- NaH2BS3O12 [P1, triclinic]: DFT-r2SCAN high-frequency dielectric constant ε_∞ (r2SCAN) 2.32
- H-LaBO3 [P21/m, monoclinic]: DFT-r2SCAN high-frequency dielectric constant ε_∞ (r2SCAN) 3.48
- HfGeO4 [I41/a, tetragonal]: DFT-r2SCAN high-frequency dielectric constant ε_∞ (r2SCAN) 4.32
- HgRb2F4 [I4/mmm, tetragonal]: DFT-r2SCAN high-frequency dielectric constant ε_∞ (r2SCAN) 2.38
- CsTl3Cl4 [Im-3m]: DFT-r2SCAN high-frequency dielectric constant ε_∞ (r2SCAN) 4.39
- CsLaTe2 [R-3m]: DFT-r2SCAN high-frequency dielectric constant ε_∞ (r2SCAN) 5.51
- BaB2O4 [Pbcn]: DFT-r2SCAN high-frequency dielectric constant ε_∞ (r2SCAN) 2.66
- InScRb2Cl6 [Fm-3m, cubic]: DFT-r2SCAN high-frequency dielectric constant ε_∞ (r2SCAN) 3.26
- Si3ON3H [Pm, monoclinic]: DFT-r2SCAN high-frequency dielectric constant ε_∞ (r2SCAN) 2.84
- Cs2P4O11 [C2, monoclinic]: DFT-r2SCAN high-frequency dielectric constant ε_∞ (r2SCAN) 2.18
- La2SeI4 [C2/m, monoclinic]: DFT-r2SCAN high-frequency dielectric constant ε_∞ (r2SCAN) 6.07
- Na5VO8S [Pc, monoclinic]: DFT-r2SCAN high-frequency dielectric constant ε_∞ (r2SCAN) 2.28
- NaSi2N3 [Cmc21, orthorhombic]: DFT-r2SCAN high-frequency dielectric constant ε_∞ (r2SCAN) 3.90
- ThXeO4F4 [F-43m, cubic]: DFT-r2SCAN high-frequency dielectric constant ε_∞ (r2SCAN) 1.86
- CaO2 [Pnma, orthorhombic]: DFT-r2SCAN high-frequency dielectric constant ε_∞ (r2SCAN) 3.20
- RbLiB2O4 [P21]: DFT-r2SCAN high-frequency dielectric constant ε_∞ (r2SCAN) 2.41